Relaxed structures from a DFT study of these cases:
- an O vacancy with added N near the interface of amorphous Al2O3 on ZnO(11-20)
- an O vacancy near the interface of amorphous Al2O3 on ZnO(11-20)

They can include metastable forms and reference structures, such as a clean host or a free molecule. Learned potentials proposed many of the starting structures, and made any amorphous part.

A periodic cell (Al50NO138Zn64, net moment 1 μB), relaxed in HSE06:
253
Lattice="11.2082 0 0 0 10.4233 0 0 0 24.4161" pbc="T T T"
Zn 7.524 2.71 0.244
O 3.939 7.17 0.497
O 9.674 1.748 0.575
Zn 3.832 5.166 0.599
O 7.552 10.05 0.577
Zn 9.547 10.213 0.578
O 1.861 4.636 0.737
O 7.552 4.609 0.71
O 3.776 2.091 0.826
Zn 1.855 2.631 0.774
O 9.47 7.292 0.821
Zn 1.989 7.923 0.763
Zn 7.627 7.928 0.795
O 1.997 9.821 0.816
Zn 3.741 0.081 0.911
Zn 9.309 5.256 0.91
O 6.712 2.086 2.196
Zn 4.823 7.817 2.245
Zn 6.721 0.132 2.289
Zn 10.343 2.531 2.253
O 4.722 4.656 2.276
Zn 6.634 5.208 2.254
O 6.678 7.211 2.338
O 4.864 9.807 2.326
O 10.375 9.784 2.336
O 1.037 1.982 2.379
Zn 4.87 2.687 2.383
O 10.4 4.532 2.357
O 1.117 7.19 2.422
Zn 10.471 7.827 2.417
Zn 1.027 10.413 2.352
Zn 1.029 5.236 2.455
O 3.899 1.975 3.941
O 9.473 1.969 3.928
Zn 7.61 2.625 3.856
O 7.582 4.6 3.915
Zn 3.866 5.234 3.946
O 3.904 7.214 3.895
O 7.605 9.799 3.894
Zn 2.019 2.579 3.98
O 2.015 4.562 3.995
Zn 9.457 5.174 3.987
O 9.485 7.159 3.99
Zn 2.038 7.842 4.018
Zn 7.617 7.812 3.951
O 2.019 9.814 3.986
Zn 3.897 10.411 3.952
Zn 9.473 10.413 3.96
O 6.709 1.96 5.513
Zn 10.425 2.566 5.55
O 4.811 4.572 5.55
Zn 6.685 5.19 5.544
Zn 4.829 7.797 5.545
Zn 6.704 10.402 5.542
O 1.091 1.956 5.603
Zn 4.84 2.588 5.561
O 10.427 4.547 5.583
Zn 1.083 5.179 5.621
O 1.096 7.162 5.618
O 6.693 7.171 5.575
Zn 10.43 7.781 5.597
O 4.834 9.774 5.557
O 10.417 9.765 5.579
Zn 1.077 10.399 5.602
Zn 7.654 2.543 7.141
O 7.641 4.525 7.134
O 3.914 1.942 7.175
O 9.525 1.918 7.191
Zn 2.041 2.56 7.222
O 2.032 4.541 7.224
Zn 9.511 5.142 7.224
Zn 3.895 5.171 7.189
O 9.505 7.128 7.217
O 3.903 7.152 7.17
Zn 2.032 7.774 7.24
Zn 7.641 7.767 7.185
O 7.639 9.743 7.157
O 2.024 9.754 7.208
Zn 3.895 10.382 7.173
Zn 9.508 10.36 7.232
Zn 6.712 5.128 8.749
O 6.746 1.892 8.777
Zn 10.471 2.507 8.812
Zn 4.884 2.55 8.778
O 4.838 4.533 8.803
O 10.461 4.49 8.828
O 6.711 7.112 8.82
Zn 10.461 7.734 8.821
Zn 4.838 7.76 8.794
O 4.846 9.735 8.769
Zn 6.721 10.336 8.8
Zn 1.09 10.368 8.834
O 1.146 1.928 8.866
Zn 1.119 5.125 8.871
O 1.117 7.113 8.871
O 10.437 9.712 8.858
O 7.686 4.443 10.291
O 9.59 1.81 10.445
O 3.985 1.937 10.4
Zn 7.723 2.47 10.376
Zn 3.925 5.137 10.442
O 9.539 7.048 10.434
O 3.929 7.119 10.413
Zn 7.695 7.698 10.387
O 7.676 9.649 10.381
O 2.031 9.711 10.409
Zn 3.884 10.376 10.365
Zn 2.115 2.539 10.488
O 2.05 4.53 10.493
Zn 9.552 5.044 10.488
Zn 2.071 7.746 10.469
Zn 9.56 10.241 10.567
O 4.898 9.756 11.921
O 6.804 1.809 12.048
Zn 10.632 2.361 12.02
Zn 6.859 5.101 11.953
Zn 4.877 7.755 12.041
O 1.308 1.787 12.148
Zn 4.899 2.479 12.073
O 10.54 4.343 12.077
O 4.931 4.502 12.078
Zn 10.452 7.605 12.092
Zn 6.794 10.189 12.108
Zn 1.172 5.088 12.233
O 1.21 7.152 12.238
O 10.52 9.587 12.219
Zn 1.199 10.235 12.161
N 6.667 7.027 12.325
O 8.041 4.114 13.101
O 8.086 9.233 13.198
O 2.662 9.402 13.227
O 9.266 6.507 13.266
O 9.312 1.527 13.426
O 3.731 1.605 13.383
Al 7.767 2.442 13.427
O 2.492 4.168 13.384
O 3.742 6.769 13.389
Al 4.147 10.322 13.51
Al 9.679 4.804 13.648
Al 4.032 5.019 13.577
Al 2.284 7.747 13.582
Al 2.186 2.405 13.75
Al 7.89 7.549 13.68
Al 9.592 9.941 13.919
O 0.58 2.874 14.365
O 0.231 5.53 14.356
O 5.549 10.004 14.446
O 11.099 0.262 14.617
O 6.797 2.014 14.823
Al 10.402 1.949 14.851
O 4.927 4.227 14.858
O 9.921 8.345 14.868
O 9.523 3.703 15.083
Al 11.124 7.057 15.137
O 1.342 8.11 15.082
Al 1.289 4.343 15.313
Al 6.789 0.284 15.39
O 7.533 7.326 15.41
O 8.55 10.4 15.526
O 2.422 0.358 15.741
O 2.741 5.548 15.721
Al 0.986 9.848 15.713
O 2.522 2.986 15.776
Al 6.159 3.228 15.956
Al 3.787 4.157 16.253
O 6.867 4.859 16.273
O 4.976 7.711 16.344
Al 8.991 7.803 16.325
Al 6.299 6.522 16.472
O 10.146 1.829 16.613
O 10.311 6.647 16.646
Al 9.975 3.582 16.787
Al 3.161 1.513 16.859
O 4.653 2.695 16.936
O 0.366 4.366 16.885
Al 3.44 6.744 16.988
O 6.335 0.076 17.072
Al 9.457 0.203 17.087
O 11.084 9.737 17.209
O 7.273 2.745 17.358
O 4.552 5.379 17.476
Al 5.022 9.132 17.623
O 1.73 6.822 17.732
O 8.717 8.794 17.722
O 3.942 0.081 17.855
Al 7.423 4.564 17.929
Al 0.191 5.911 17.985
O 7.192 6.571 18.042
O 9.191 4.43 18.15
Al 7.025 1.26 18.231
O 2.152 1.615 18.439
O 3.862 7.911 18.407
O 8.679 0.748 18.619
O 2.773 4.168 18.878
Al 7.577 8.085 18.889
Al 11.088 9.04 18.86
Al 4.5 4.49 19.033
Al 1.323 3.061 19.113
O 10.69 7.315 19.128
Al 2.347 7.671 19.146
O 6.135 9.102 19.141
Al 2.828 0.149 19.186
O 6.252 4.161 19.237
O 1.621 9.262 19.299
O 10.867 2.397 19.375
O 0.385 4.759 19.41
Al 9.967 3.956 19.742
O 6.291 1.472 19.919
Al 9.684 1.272 20.084
O 10.382 9.958 20.198
O 8.643 2.784 20.309
Al 5.718 10.258 20.438
Al 6.969 3.13 20.515
O 2.179 6.657 20.486
O 8.151 7.734 20.508
Al 9.797 6.963 20.639
O 3.914 10.312 20.646
Al 2.324 4.821 20.667
O 4.188 4.742 20.777
O 1.769 3.055 20.88
O 9.465 5.238 20.897
O 6.872 4.374 21.801
O 11.026 7.625 21.766
O 6.632 9.65 21.825
O 1.381 0.169 22.024
O 10.138 1.187 21.969
Al 10.875 9.947 21.956
Al 5.283 5.079 22.094
O 5.455 6.837 22.139
Al 1.6 7.105 22.135
Al 7.095 7.782 22.108
Al 1.647 1.971 22.2
Al 3.138 10.117 22.323
O 1.832 5.288 22.361
Al 8.643 4.945 22.49
O 2.932 8.281 22.522
O 3.3 1.575 22.709
O 8.465 6.783 22.784
O 8.789 3.313 23.107
Al 10.121 2.278 23.366
Al 4.573 7.926 23.39
O 10.164 9.227 23.428
O 0.677 2.753 23.495
O 4.626 4.166 23.488
Al 10.222 7.367 23.537
O 6.121 1.571 23.623
O 10.308 5.33 23.581
O 4.512 9.812 23.559
Al 6.356 10.16 23.59
Al 4.553 2.392 23.657
Al 0.847 5.114 23.766
O 6.382 8.251 23.79
O 0.875 7.004 23.904

A periodic cell (Al50NO138Zn64, charge -1), relaxed in HSE06:
253
Lattice="11.2082 0 0 0 10.4233 0 0 0 24.4161" pbc="T T T"
Zn 7.522 2.719 0.252
O 3.943 7.178 0.498
O 9.674 1.75 0.579
Zn 3.837 5.174 0.603
O 7.553 10.057 0.569
Zn 9.549 10.216 0.575
O 1.863 4.646 0.739
O 7.55 4.619 0.718
O 3.778 2.1 0.828
Zn 1.857 2.64 0.776
O 9.472 7.301 0.817
Zn 1.992 7.933 0.762
Zn 7.628 7.934 0.791
O 1.998 9.831 0.812
Zn 3.742 0.089 0.913
Zn 9.308 5.264 0.909
O 6.717 2.096 2.193
Zn 6.726 0.141 2.286
Zn 10.346 2.54 2.255
O 4.724 4.666 2.279
Zn 6.637 5.22 2.267
O 6.684 7.223 2.338
Zn 4.829 7.827 2.253
O 4.868 9.818 2.324
O 10.38 9.792 2.33
Zn 1.031 -0.001 2.354
O 1.041 1.991 2.38
Zn 4.875 2.697 2.387
O 10.402 4.543 2.354
O 1.123 7.201 2.419
Zn 10.475 7.835 2.416
Zn 1.031 5.246 2.461
O 3.905 1.985 3.94
O 9.477 1.979 3.924
Zn 7.613 2.635 3.861
O 7.584 4.61 3.921
O 3.913 7.224 3.898
O 7.61 9.809 3.884
Zn 2.025 2.589 3.985
O 2.018 4.572 3.996
Zn 3.871 5.245 3.958
Zn 9.46 5.184 3.994
O 9.492 7.168 3.983
Zn 7.623 7.822 3.961
Zn 2.046 7.851 4.022
O 2.026 9.824 3.979
Zn 3.904 10.421 3.959
Zn 9.479 10.421 3.961
O 6.713 1.969 5.508
Zn 6.712 10.409 5.544
O 1.096 1.963 5.598
Zn 4.845 2.596 5.57
Zn 10.428 2.573 5.556
O 4.815 4.579 5.551
O 10.431 4.554 5.58
Zn 1.087 5.187 5.633
Zn 6.691 5.201 5.564
O 1.107 7.17 5.613
O 6.705 7.181 5.575
Zn 4.841 7.802 5.562
Zn 10.439 7.789 5.601
O 4.841 9.781 5.553
O 10.427 9.773 5.568
Zn 1.086 10.405 5.607
O 7.641 4.53 7.143
O 7.651 9.748 7.137
O 3.918 1.942 7.17
O 9.526 1.922 7.183
Zn 2.047 2.565 7.226
Zn 7.654 2.55 7.152
O 2.036 4.545 7.225
Zn 9.51 5.147 7.234
Zn 3.903 5.175 7.206
O 9.518 7.13 7.203
O 3.914 7.154 7.173
Zn 2.044 7.774 7.25
Zn 7.649 7.769 7.216
O 2.037 9.756 7.198
Zn 3.909 10.381 7.186
Zn 9.515 10.362 7.234
O 6.744 1.882 8.766
Zn 4.889 2.545 8.788
Zn 10.469 2.509 8.817
O 4.843 4.526 8.805
O 10.46 4.488 8.825
Zn 6.722 5.148 8.786
O 6.736 7.121 8.821
Zn 4.868 7.743 8.82
Zn 10.452 7.732 8.833
O 4.856 9.724 8.767
O 10.455 9.714 8.839
Zn 6.738 10.318 8.803
Zn 1.103 10.364 8.835
O 1.145 1.924 8.854
Zn 1.114 5.128 8.883
O 1.122 7.113 8.86
O 7.673 4.423 10.309
O 9.591 1.808 10.435
O 3.977 1.905 10.388
Zn 7.715 2.464 10.379
O 9.563 7.043 10.425
O 3.927 7.103 10.415
O 2.034 9.701 10.406
O 7.706 9.661 10.352
Zn 3.9 10.339 10.382
Zn 2.117 2.53 10.479
O 2.044 4.519 10.495
Zn 3.929 5.126 10.457
Zn 9.521 5.056 10.487
Zn 2.08 7.732 10.47
Zn 7.621 7.652 10.559
Zn 9.563 10.232 10.555
O 4.906 9.731 11.938
O 6.799 1.79 12.041
Zn 10.614 2.365 12.015
Zn 6.82 5.13 12.013
O 1.29 1.78 12.128
Zn 4.891 2.442 12.071
O 10.527 4.347 12.072
O 4.891 4.438 12.075
Zn 10.446 7.607 12.068
Zn 4.946 7.668 12.072
Zn 6.809 10.148 12.063
Zn 1.162 5.084 12.241
N 6.748 7.04 12.217
O 1.2 7.145 12.224
O 10.513 9.59 12.217
Zn 1.193 10.222 12.157
O 8.046 4.104 13.103
O 2.645 9.389 13.228
O 8.069 9.291 13.257
O 9.314 1.536 13.428
O 3.705 1.575 13.378
Al 7.758 2.432 13.413
O 2.479 4.147 13.396
O 9.334 6.549 13.373
O 3.711 6.733 13.392
Al 4.141 10.292 13.508
Al 9.672 4.801 13.647
Al 4.025 4.992 13.569
Al 7.84 7.555 13.586
Al 2.275 7.728 13.574
Al 2.165 2.388 13.711
Al 9.589 9.965 13.925
O 0.253 5.499 14.341
O 0.582 2.863 14.366
O 5.493 9.989 14.509
O 11.107 0.282 14.613
O 6.788 2.002 14.812
Al 10.399 1.955 14.858
O 4.915 4.198 14.857
O 9.958 8.427 14.907
O 9.526 3.705 15.087
Al 11.061 7.042 15.053
O 1.314 8.076 15.059
Al 1.301 4.331 15.305
Al 6.787 0.266 15.378
O 7.542 7.357 15.37
O 8.553 0.017 15.552
O 2.743 5.527 15.729
Al 0.962 9.812 15.699
O 2.404 0.309 15.788
O 2.512 2.967 15.807
Al 6.151 3.22 15.94
Al 3.783 4.138 16.258
O 6.857 4.862 16.252
O 4.979 7.692 16.343
Al 8.994 7.836 16.294
Al 6.334 6.543 16.422
O 10.158 1.844 16.627
O 10.292 6.641 16.605
Al 9.975 3.595 16.782
Al 3.147 1.498 16.86
O 4.654 2.68 16.945
O 0.367 4.368 16.881
Al 3.443 6.726 16.98
O 6.339 0.064 17.071
Al 9.464 0.223 17.092
O 11.08 9.749 17.222
O 7.266 2.752 17.351
O 4.532 5.355 17.488
Al 5.02 9.129 17.608
O 1.728 6.818 17.727
O 8.715 8.791 17.722
O 3.955 0.084 17.875
Al 7.408 4.574 17.91
Al 0.183 5.917 17.948
O 7.188 6.567 18.022
O 9.178 4.431 18.147
Al 7.019 1.261 18.213
O 3.858 7.912 18.397
O 2.149 1.611 18.458
O 8.673 0.755 18.624
O 2.763 4.161 18.902
Al 7.574 8.076 18.874
Al 11.084 9.044 18.856
Al 4.493 4.474 19.032
Al 1.314 3.062 19.113
O 10.686 7.317 19.113
Al 2.343 7.665 19.134
O 6.131 9.088 19.141
Al 2.825 0.141 19.187
O 6.252 4.164 19.235
O 1.617 9.255 19.311
O 10.861 2.4 19.382
O 0.371 4.767 19.396
Al 9.962 3.962 19.732
O 6.289 1.472 19.912
Al 9.677 1.276 20.082
O 10.379 9.962 20.202
O 8.643 2.788 20.319
Al 5.715 10.255 20.422
Al 6.967 3.13 20.503
O 2.183 6.657 20.485
O 8.148 7.726 20.5
Al 9.801 6.96 20.62
Al 2.324 4.82 20.666
O 3.913 10.311 20.653
O 4.189 4.732 20.782
O 1.747 3.063 20.892
O 9.463 5.24 20.897
O 6.872 4.371 21.8
O 11.022 7.617 21.761
O 6.63 9.653 21.819
O 1.379 0.171 22.03
O 10.135 1.192 21.975
Al 10.872 9.955 21.953
Al 5.285 5.078 22.093
O 5.454 6.838 22.14
Al 1.601 7.11 22.128
Al 7.095 7.783 22.099
Al 1.643 1.973 22.204
Al 3.138 10.121 22.322
O 1.836 5.295 22.364
Al 8.639 4.947 22.483
O 2.932 8.284 22.524
O 3.298 1.581 22.711
O 8.458 6.783 22.787
O 8.791 3.323 23.12
Al 10.121 2.284 23.37
Al 4.575 7.93 23.389
O 10.162 9.229 23.422
O 0.677 2.75 23.504
O 4.63 4.171 23.493
Al 10.22 7.368 23.53
O 6.12 1.576 23.622
O 10.312 5.338 23.582
O 4.513 9.817 23.56
Al 6.356 10.165 23.583
Al 4.553 2.397 23.657
Al 0.851 5.131 23.769
O 6.383 8.256 23.784
O 0.876 7.016 23.901

A periodic cell (Al50NO138Zn64, charge +2, net moment 1 μB), relaxed in HSE06:
253
Lattice="11.2082 0 0 0 10.4233 0 0 0 24.4161" pbc="T T T"
Zn 7.53 2.703 0.239
O 3.929 7.168 0.498
O 9.673 1.755 0.558
Zn 3.823 5.167 0.601
O 7.561 10.058 0.578
Zn 9.552 10.22 0.569
O 1.862 4.623 0.731
O 7.563 4.613 0.667
O 3.778 2.087 0.83
Zn 1.863 2.629 0.771
O 9.475 7.286 0.826
Zn 1.982 7.917 0.755
Zn 7.639 7.941 0.815
O 1.992 9.819 0.769
Zn 3.733 0.079 0.917
Zn 9.314 5.259 0.921
O 6.715 2.089 2.172
Zn 10.347 2.531 2.235
Zn 6.64 5.203 2.219
Zn 4.826 7.81 2.239
Zn 6.72 0.136 2.283
O 4.731 4.655 2.266
O 6.679 7.201 2.332
O 4.871 9.8 2.31
O 10.382 9.779 2.316
Zn 1.031 10.405 2.317
O 1.034 1.97 2.359
Zn 4.876 2.689 2.375
O 10.406 4.529 2.353
Zn 1.033 5.235 2.442
O 1.118 7.187 2.412
Zn 10.477 7.826 2.418
Zn 7.614 2.628 3.825
O 3.9 1.971 3.927
O 9.47 1.967 3.904
Zn 2.023 2.576 3.946
O 7.586 4.599 3.892
Zn 3.87 5.231 3.93
O 3.906 7.208 3.892
Zn 7.622 7.809 3.93
O 7.614 9.793 3.873
Zn 3.9 10.409 3.926
Zn 9.478 10.413 3.928
O 2.02 4.557 3.982
Zn 9.458 5.174 3.971
O 9.487 7.157 3.991
Zn 2.044 7.84 3.996
O 2.026 9.809 3.952
O 6.705 1.964 5.484
Zn 4.839 2.591 5.535
Zn 10.425 2.573 5.505
O 4.811 4.571 5.544
Zn 6.682 5.185 5.509
Zn 4.833 7.795 5.528
O 4.845 9.77 5.524
O 10.427 9.761 5.548
Zn 6.707 10.408 5.5
O 1.084 1.954 5.568
O 10.428 4.553 5.577
Zn 1.087 5.18 5.592
O 1.101 7.161 5.607
O 6.694 7.163 5.553
Zn 10.439 7.784 5.582
Zn 1.082 10.4 5.555
Zn 7.648 2.56 7.091
O 7.634 4.541 7.125
Zn 7.642 7.78 7.121
O 7.652 9.749 7.12
Zn 3.902 10.391 7.115
O 3.908 1.948 7.157
O 9.514 1.932 7.154
Zn 2.043 2.568 7.155
O 2.034 4.545 7.21
Zn 3.899 5.175 7.17
Zn 9.5 5.161 7.189
O 9.508 7.146 7.234
O 3.93 7.152 7.181
Zn 2.067 7.781 7.189
O 2.038 9.756 7.167
Zn 9.516 10.375 7.17
O 6.726 1.915 8.735
Zn 4.866 2.555 8.75
Zn 10.467 2.564 8.73
Zn 6.694 5.138 8.721
O 4.853 9.742 8.707
Zn 6.708 10.366 8.723
O 1.126 1.942 8.81
O 4.827 4.535 8.81
O 10.447 4.541 8.824
Zn 1.116 5.138 8.826
O 1.15 7.12 8.843
O 6.735 7.125 8.812
Zn 4.856 7.778 8.799
Zn 10.522 7.753 8.78
O 10.476 9.723 8.794
Zn 1.125 10.385 8.772
Zn 7.902 7.813 10.129
Zn 7.681 2.508 10.315
O 7.649 4.489 10.302
O 7.758 9.706 10.285
Zn 3.924 10.381 10.323
O 3.958 1.943 10.393
O 9.556 1.907 10.375
Zn 2.106 2.576 10.369
Zn 3.916 5.109 10.439
O 3.947 7.083 10.429
Zn 2.099 7.754 10.399
O 2.052 9.716 10.38
Zn 9.599 10.366 10.422
O 2.02 4.558 10.492
Zn 9.52 5.069 10.463
O 9.64 7.094 10.518
O 5.007 9.649 11.723
Zn 10.57 2.397 11.939
Zn 6.774 10.178 11.95
O 6.756 1.781 11.98
O 1.256 1.865 12.049
Zn 6.761 4.883 11.999
Zn 4.839 2.352 12.098
O 10.492 4.378 12.079
O 4.854 4.46 12.127
Zn 10.562 7.844 12.05
Zn 4.528 7.933 12.1
O 10.519 9.792 12.109
Zn 1.265 10.3 12.085
Zn 1.105 5.154 12.16
O 1.212 7.198 12.241
N 7.45 6.583 12.76
O 8.048 3.928 13.083
O 8.736 6.301 13.207
O 2.665 9.413 13.249
O 7.944 9.462 13.297
O 9.34 1.508 13.421
Al 7.725 2.288 13.381
O 2.39 4.283 13.441
O 3.721 6.798 13.426
O 3.595 1.667 13.457
Al 2.064 2.517 13.551
Al 3.998 5.038 13.623
Al 2.236 7.762 13.619
Al 9.613 4.659 13.664
Al 9.624 10.064 13.801
Al 8.124 7.868 14.001
Al 3.745 0.063 14.194
O 9.921 8.221 14.229
O 0.021 5.583 14.326
O 0.55 2.905 14.356
O 11.148 0.261 14.608
O 5.341 10.039 14.599
O 6.758 1.93 14.788
Al 10.399 1.94 14.873
O 4.916 4.247 14.896
O 9.493 3.64 15.136
Al 11.008 7.129 15.114
O 1.274 8.127 15.102
Al 1.284 4.387 15.283
Al 6.794 0.186 15.357
O 8.611 10.357 15.532
O 2.58 0.298 15.642
O 7.591 7.348 15.574
O 2.747 5.583 15.719
Al 1.016 9.86 15.721
O 2.459 3.024 15.904
Al 6.126 3.178 15.904
Al 3.757 4.172 16.308
O 6.878 4.815 16.39
O 4.963 7.703 16.35
O 10.225 1.799 16.638
Al 6.23 6.469 16.58
O 10.285 6.738 16.647
Al 10.055 3.55 16.809
O 0.353 4.467 16.835
Al 3.167 1.569 16.902
O 4.657 2.698 16.928
Al 8.714 7.399 16.942
Al 3.445 6.776 17.007
Al 9.488 0.167 17.098
O 6.384 10.372 17.065
O 11.154 9.733 17.178
O 7.237 2.558 17.284
O 4.606 5.427 17.489
Al 5.03 9.148 17.632
O 1.756 6.853 17.743
O 3.93 0.098 17.844
Al 7.461 4.184 17.919
O 8.883 8.852 17.898
Al 0.246 5.928 18.006
O 7.331 6.852 18.007
O 9.192 4.374 18.129
Al 7.005 1.133 18.268
O 2.126 1.597 18.422
O 3.889 7.933 18.435
O 8.689 0.753 18.625
O 2.817 4.156 18.839
Al 11.047 9.014 18.842
Al 4.535 4.495 19.046
Al 7.6 8.318 19.044
Al 1.347 3.058 19.132
O 10.677 7.268 19.13
Al 2.812 0.14 19.199
O 6.284 4.114 19.223
Al 2.37 7.69 19.18
O 6.113 9.217 19.203
O 1.602 9.256 19.289
O 10.885 2.397 19.389
O 0.402 4.737 19.376
Al 9.983 3.953 19.759
O 6.284 1.481 19.948
Al 9.697 1.267 20.097
O 10.383 9.947 20.191
O 8.639 2.789 20.27
O 2.184 6.642 20.487
Al 5.672 10.313 20.535
Al 6.978 3.116 20.575
O 8.167 7.784 20.581
Al 2.37 4.821 20.693
Al 9.795 6.958 20.678
O 3.877 10.33 20.664
O 4.222 4.756 20.77
O 1.819 3.059 20.87
O 9.472 5.232 20.899
O 6.873 4.395 21.802
O 11.04 7.63 21.763
O 6.631 9.664 21.859
O 1.368 0.182 22.022
O 10.132 1.181 21.954
Al 10.874 9.937 21.955
Al 5.292 5.093 22.12
Al 1.65 1.981 22.202
O 5.457 6.851 22.15
Al 1.599 7.095 22.151
Al 7.096 7.787 22.169
O 1.847 5.278 22.364
Al 3.108 10.118 22.359
Al 8.656 4.943 22.52
O 2.922 8.28 22.521
O 3.291 1.578 22.724
O 8.479 6.779 22.795
O 8.768 3.283 23.058
Al 10.114 2.279 23.35
Al 4.566 7.931 23.404
O 10.165 9.222 23.425
O 0.666 2.79 23.468
O 4.619 4.167 23.486
O 6.116 1.575 23.607
O 10.301 5.303 23.576
Al 10.231 7.365 23.553
O 4.507 9.812 23.559
Al 6.351 10.168 23.617
Al 4.55 2.394 23.665
Al 0.84 5.069 23.756
O 6.375 8.252 23.82
O 0.867 6.977 23.902
